Compound; Symmetry; Theory; Remark; Lowest q = 0 optical phonon frequency ν_opt (minus sign if imaginary) [cm^-1]
Co4Ga5Mn; P4/mmm; r2SCAN meta-GGA; doubtful; 70.47
C4CrHf2Ti; C2/m; MACE-MPA-0 (machine-learned potential); -; 98.52
tristrontium aluminate (Sr3Al2O6); I4/mmm; MACE-MPA-0 (machine-learned potential); -; 97.39
BaBi2O6; Fddd; MACE-MPA-0 (machine-learned potential); -; 42.37
Ge2IrMo2Ni; P-4m2; DFT (PBEsol); -; 91.35
Cs2F6IrK; Fm-3m; BLYP; -; 58.39
HfN4NbZr2; R3m; MACE-MPA-0 (machine-learned potential); -; 73.74
Ta3W4; I4/mmm; EAM (force field); -; 73.88
In3Pt2Y2; C2/m; DFT (PBEsol); -; 66.46
AgIn2SnSr; I4mm; PET-OMat-S (machine-learned potential); -; 43.46
B2FeMn2; P4/mbm; MACE-MPA-0 (machine-learned potential); -; 157.2
C2InPTi4; P-6m2; DFT (PBEsol); -; 81.78
La3Pt3P2; Cmcm; PET-OMAD-S (machine-learned potential); -; 22.92
LaRh2CoGa4; R-3m; DFT (PBEsol); -; 86.28
ordered FrBr0.4I0.6; C2/m; PET-MAD-S 1.6+D3(BJ) (machine-learned potential); -; 22.54
ordered In0.5Ga0.5S0.25Se0.75; Pm; PET-OMat-S+D3(BJ) (machine-learned potential); -; 45.78